Computed values

LaAuO (space group P4/nmm) | r2SCAN | hole mass (harmonic mean over directions) 0.545 m_e
TiMoN2 (space group P-3m1) | r2SCAN | density of states within about 0.2 eV of the Fermi level 0.331 states/eV per atom | mean Fermi velocity 3.427 10⁵ m/s
MgRh3In2 (space group P-3m1), (10-10) facet, 7.7 Å thick film | LDA | computed band gap 0.00 eV
BaCaAu2 (space group Fm-3m), (110) surface, 8.0 Å film | HSE06 | work function 2.45 eV
ZrTiPdIn (space group P4mm), (110) facet, 12.8 Å thick film | rev-vdW-DF2 | computed band gap 0.00 eV
Cs2TaBr6 (space group P-3m1) | LDA (remark: doubtful: it includes the strain energy of another functional's geometry) | formation energy -1.61 eV/atom
TiNbCo6 (space group Fm-3m), zirconium-on-titanium substitution, 1 of 4 replaced | HSE06 | density of states within about 0.4 eV of the Fermi level 0.312 states/eV per atom
FrCrSe2 (space group R3m), arsenic-on-selenium substitution (site 1 of 2), 1 of 14 replaced | optPBE-vdW | net spin moment of the cell 20 μB | largest spin moment on one atom 3.060 μB